DFT results

Compound  Symmetry  Case  Theory  Remark  Result
Cd2Zn3S2Te3  R3m  (11-20) surface, 6.3 Å film  r2SCAN  -  CBM depth below vacuum 3.60 eV
CaLa₂Bi₉  P4/mmm  V_Bi⁰ (site 1 of 4), pure-element reservoirs, 24-atom supercell  PET-MAD-S 1.6 (machine-learned potential)  -  energy of formation -0.05 eV
InGa₃As₂Sb₂  C2  In_As⁰, pure-element reservoirs, 32-atom supercell  r2SCAN  doubtful  energy of formation 1.90 eV
Sc₄TiN₅  I4/mmm  V_Sc⁰ (site 1 of 2), 50 atoms per supercell  r2SCAN  -  average displacement of first-nearest-neighbor atoms away from the defect site 0.146 angstrom; maximum atomic displacement in the host lattice 0.191 angstrom
Ge₄SeTe₃  P2/c  (110) facet, film thickness 10.4 Å  BEEF-vdW  doubtful: the cells may differ in a second way, such as a distortion that only some of them made, so their differences needn't come from the stated change  CBM depth below vacuum 3.82 eV
KNaLaNbO₅  P4/nmm  -  r2SCAN+rVV10  -  heat of formation -2.97 eV atom⁻¹
KAgZrF₆  P312  Agᵢ⁰, 27 atoms per supercell  LDA  doubtful  total magnetic moment per cell 0.472 Bohr magnetons; max. atomic spin moment ms 0.186 Bohr magnetons
Ba₄Fe₃PbO₁₂  Im-3m  -  r2SCAN  -  average DOS within approximately ±0.4 eV of the Fermi level 0.107 states/eV per atom; max. atomic spin moment ms 3.341 Bohr magnetons
HfFeGe  P4/nmm  (001) facet, film thickness 12.4 Å  HSE06  doubtful: it includes the strain energy of another functional's geometry  surface energy σ 1.10 J/m²
ZrNiAuAl  P-6m2  Pd substituting for Ni, 1 in 8  LDA  -  average DOS within approximately ±0.4 eV of the Fermi level 0.490 states/eV per atom
LaSb2  P21/c  -  MACE-MPA-0 (machine-learned potential)  -  volume 30.6 Å³/atom
Y4IrAg3  P4/mmm  (110) surface, 12.4 Å film  PBEsol  -  E_vac − EF 3.42 eV